First-principles data

r²SCAN+rVV10 predicts that C4H18Ca2Cl4O8 in P21/c has an energy above hull of 89 meV/atom, a cohesive energy of 4.06 eV/atom and a density of 1.83 g/cm³.